Formula, Symmetry, Case, Theory, Remark, Result
ZrYBa₂O₆, "C2/m, No. 12", at 20 GPa, DFT-PBEsol, -, V/N 14 Å³/atom
Sc₂Rb₂P₂S, "I4/mmm, No. 139", -, DFT (LDA), -, N(E) within ~0.2 eV of EF 0.335 states/eV per atom
Mo₅NbTa₂, "I4/mmm, No. 139", -, optB88-vdW, -, heat of formation -0.2 eV/atom
InPdPt₂Mg₄, "R3̄m, No. 166", -, DFT-r2SCAN, -, heat of formation -0.7 eV/atom
TaTlO₄, "P2/c, No. 13", -, DFT-r2SCAN, -, polycrystalline transverse sound velocity 2.369 km/s; θD from elastic constants 337.9 K
PtHf₂Ge, "P2₁/m, No. 11", -, DFT-HSE06, -, V/N 19 Å³/atom
Al₂Ca₂Te₅, "P3̄m1, No. 164", -, optB88-vdW, -, me* 0.16 m0
ordered CaNiSi₀.₇₅Ge₀.₂₅, "R3, No. 146", -, SevenNet-0 (machine-learned potential), -, V/N 20 Å³/atom
Hg₃ZnMg₂O₆, "C2/m, No. 12", -, MACE-MPA-0 (machine-learned potential), -, VRH shear modulus G 27.83 GPa; modulus of elasticity (Hill average) 75.59 GPa; VRH Poisson's ratio 0.358; isotropic aggregate VP 3.976 km/s; polycrystalline transverse sound velocity 1.869 km/s; θD from elastic constants 259.3 K
CuFeBa₂O₄, "C2/m, No. 12", at 4.5 GPa, DFT-PBEsol, doubtful, hole conductivity effective mass (directional harmonic mean) 1.638 m0
C₁₄H₁₄N₄O₄, "P1̄, No. 2", at 2 GPa, GLLB-SC, doubtful, me* 2.76 m0
Ru₃HfC, "Pm3̄m, No. 221", -, DFT-PBEsol, -, N(E) within ~0.2 eV of EF 0.281 states/eV per atom